We ran DFT-HSE06 on Pt on Al's site in wurtzite AlN in P63mc (charge +1, spin 1, about C3v symmetry, nucleus: N with 3 Al at 1.88 to 1.91 Å and 1 Pt at 2.05 Å, 2.05 Å from the atom with the most spin, mean of 3 alike) and found that its principal component of A(¹⁴N) with the smallest absolute value is 0.81 MHz, its ¹⁴N principal hyperfine coupling constant (middle by magnitude) is 6.23 MHz, its ¹⁴N HFC tensor principal value of greatest magnitude is 17.9 MHz and its core contribution to A_iso(¹⁴N) is -7.07 MHz.
When a Hf-on-Si substitution paired with a vacant N site in β-trisilicon tetranitride in #176 (charge 0, spin 1/2, on the N site with 3 Si at a mean 1.73 Å, about Cs symmetry, nucleus: N with 2 Si at 1.71 Å and 1 Hf at 2.07 Å, 2.07 Å from the atom with the most spin) is calculated with DFT-HSE06, the principal component of A(¹⁴N) with the smallest absolute value is -1.44 MHz, the ¹⁴N principal hyperfine coupling constant (middle by magnitude) is -1.63 MHz, the ¹⁴N HFC tensor principal value of greatest magnitude is 5.72 MHz and the core contribution to A_iso(¹⁴N) is -2.21 MHz.
We ran DFT-HSE06 on N on O's site next to Y on Hf's site in HfSiO4 in I41/amd (charge 0, spin 1, about Cs symmetry, nucleus: N with 1 Si at 1.77 Å, 1 Hf at 2.23 Å and 1 Y at 2.68 Å, part of the defect and with the most spin) and found that its principal component of A(¹⁴N) with the smallest absolute value is -22.4 MHz, its ¹⁴N principal hyperfine coupling constant (middle by magnitude) is 39.1 MHz, its ¹⁴N HFC tensor principal value of greatest magnitude is 41.7 MHz and its core contribution to A_iso(¹⁴N) is -41.4 MHz.
We ran DFT-HSE06 on a C-on-B substitution paired with a vacant N site in c-boron nitride (charge +1, spin 1/2, about C3v symmetry, nucleus: N with 1 C at 1.47 Å and 3 B at 1.58 to 1.59 Å, 1.47 Å from the atom with the most spin, mean of 3 alike) and found that its principal component of A(¹⁴N) with the smallest absolute value is -0.51 MHz, its ¹⁴N principal hyperfine coupling constant (middle by magnitude) is -0.82 MHz, its ¹⁴N HFC tensor principal value of greatest magnitude is 5.17 MHz and its core contribution to A_iso(¹⁴N) is -0.86 MHz.
When Mn on Si's site in Si2N2O in Cmc21 (charge 0, spin 3/2, about C1 symmetry, nucleus: N with 2 Si at 1.73 Å and 1 Mn at 1.81 Å, 1.81 Å from the atom with the most spin) is calculated with DFT-HSE06, the principal component of A(¹⁴N) with the smallest absolute value is -2.52 MHz, the ¹⁴N principal hyperfine coupling constant (middle by magnitude) is -3.78 MHz, the ¹⁴N HFC tensor principal value of greatest magnitude is -8.47 MHz and the core contribution to A_iso(¹⁴N) is 1.00 MHz.
We ran DFT-HSE06 on a N-on-O substitution paired with a Ti-on-Zr substitution in m-zirconium(IV) oxide (charge 0, spin 1/2, on the O site with 3 Zr at a mean 2.09 Å, about C1 symmetry, nucleus: N with 1 Ti at 1.96 Å and 2 Zr at 2.18 to 2.24 Å, part of the defect and with the most spin) (remark: this charge is never the stable one) and found that its principal component of A(¹⁴N) with the smallest absolute value is -17.4 MHz, its ¹⁴N principal hyperfine coupling constant (middle by magnitude) is -17.6 MHz, its ¹⁴N HFC tensor principal value of greatest magnitude is 90.9 MHz and its core contribution to A_iso(¹⁴N) is -38.0 MHz.
When a N-on-O substitution paired with a Si-on-La substitution in hexagonal lanthanum sesquioxide (charge -1, spin 1/2, on the O site with 4 La at a mean 2.39 Å, about C1 symmetry, nucleus: N with 1 Si at 1.70 Å and 3 La at 2.50 to 2.58 Å, part of the defect, 4.24 Å from the atom with the most spin) is calculated with DFT-HSE06 (remark: this charge is never the stable one; the cell is far too small for this state), the principal component of A(¹⁴N) with the smallest absolute value is 0.32 MHz, the ¹⁴N principal hyperfine coupling constant (middle by magnitude) is 0.42 MHz, the ¹⁴N HFC tensor principal value of greatest magnitude is 0.52 MHz and the core contribution to A_iso(¹⁴N) is -0.02 MHz.
When Re on Ga's site in wurtzite GaN in P63mc (charge +2, spin 1, about C3v symmetry, nucleus: N with 1 Re at 1.94 Å and 3 Ga at 2.03 Å, 1.94 Å from the atom with the most spin) is calculated with DFT-HSE06, the principal component of A(¹⁴N) with the smallest absolute value is 0.51 MHz, the ¹⁴N principal hyperfine coupling constant (middle by magnitude) is 0.51 MHz, the ¹⁴N HFC tensor principal value of greatest magnitude is -4.69 MHz and the core contribution to A_iso(¹⁴N) is -1.97 MHz.